Simulation summary

1. In4Al2N3Sb3 in P3m1, at 1.5 GPa: r²SCAN+rVV10 theoretical bandgap energy 0.00 eV
2. C$_{6}$H$_{5}$BrN$_{2}$ in P$\bar{1}$, #2, at a pressure of 2 GPa: rVV10 volume 10.6 Å³ per atom
3. AuCoO$_{2}$ in P6$_{3}$/mmc, #194: DFT (PBEsol) (remark: doubtful: the gap is so narrow that the bands may be crossed or inverted) theoretical bandgap energy 0.08 eV
4. CSe2 in P42/mnm, at 2 GPa: rVV10 volume 25.2 Å³ per atom
5. Pu$_{4}$LuCo$_{3}$ in I4/mcm, #140: DFT (PBEsol) (remark: doubtful) total magnetic moment per atom 2.47 Bohr magnetons per atom
6. W2Pd3Pt3 in C222: HSE06 hybrid DFT lowest q = 0 optical phonon frequency ν$_{opt}$ (minus sign if imaginary) 64.60 1/cm
7. MnTeS$_{2}$ in R$\bar{3}$m, #166, biaxially strained by -1% in the (0001) plane: DFT (PBEsol) total magnetic moment per atom 0.50 Bohr magnetons per atom
8. CdBe$_{2}$ZnS$_{4}$ in P3m1, #156: DFT-LDA E$_{form}$ -0.91 eV per atom
9. CsIrS₂ in R3m, rhombohedral: HSE06 hybrid DFT C$_{13}$ 37.25 GPa, C$_{33}$ 110.8 GPa, C$_{44}$ 30.29 GPa, VRH Poisson's ratio 0.264, aggregate compressional wave velocity V$_{P}$ 4.290 km s⁻¹, polycrystalline shear wave velocity 2.431 km s⁻¹
10. cubic SrWO$_{3}$: DFT (PBEsol) E$_{form}$ -2.48 eV per atom
11. SnCu$_{2}$SbBi$_{2}$ in Cm, #8: PET-MAD-S 1.6 (machine-learned potential) E$_{form}$ 0.14 eV per atom
12. chalcopyrite BeCN2 in I-42d: DFT (PBEsol) volume 6.1 Å³ per atom